Formula, Symmetry, Theory, Remark, Result, lab value
chalcostibite CuSbS2, -, PBE+D3, the highest polar mode's, transverse optical phonon frequency at the Γ point 347 cm⁻¹, -
rock salt CaS, No. 225, "PET-MAD, harmonic, on a structure that the potential relaxed and DFT didn't", -, transverse optical phonon frequency at the Γ point 226 cm⁻¹, zone-centre TO phonon = 229 cm⁻¹
AlSb, F-43m, "PET-OMAD, harmonic, on a structure that the potential relaxed and DFT didn't", -, transverse optical phonon frequency at the Γ point 309 cm⁻¹, "zone-centre TO phonon = 318 cm⁻¹ (zincblende, 298 K)"
alpha-Sn, No. 227, MS2, -, transverse optical phonon frequency at the Γ point 176 cm⁻¹; νLO(Γ) 176 cm⁻¹, "zone-centre TO phonon = 197 cm⁻¹ (α, 300 K), zone-centre LO phonon = 6 THz (α, 90 K, inelastic neutron scattering)"
MnWO4, P2/c, r²SCAN+D4, the highest polar mode's, transverse optical phonon frequency at the Γ point 833 cm⁻¹, -
delafossite CuFeO2, R-3m, RPBE, the highest polar mode's, transverse optical phonon frequency at the Γ point 553 cm⁻¹, -
rutile-type MnF2, -, B3LYP, the highest polar mode's, transverse optical phonon frequency at the Γ point 334 cm⁻¹, -
rock salt NaF, No. 225, r²SCAN-L, -, transverse optical phonon frequency at the Γ point 262 cm⁻¹, zone-centre TO phonon = 246 cm⁻¹ (far-infrared spectroscopy)
GdK3F6, No. 14, r²SCAN+rVV10, the highest polar mode's, transverse optical phonon frequency at the Γ point 384 cm⁻¹, -
ZnTe, -, OFR2, -, transverse optical phonon frequency at the Γ point 181 cm⁻¹, "zone-centre TO phonon = 179 cm⁻¹ (zincblende, 298 K, Raman scattering)"
rock salt CoO, -, "PET-OMat, harmonic, on a structure that the potential relaxed and DFT didn't", -, transverse optical phonon frequency at the Γ point 281 cm⁻¹, "zone-centre TO phonon = 347 cm⁻¹ (rock-salt, neutron scattering)"
KCl, -, PBEsol, -, transverse optical phonon frequency at the Γ point 138 cm⁻¹, "zone-centre TO phonon = 143 cm⁻¹ (NaCl structure, 298 K, IR reflectivity analysis)"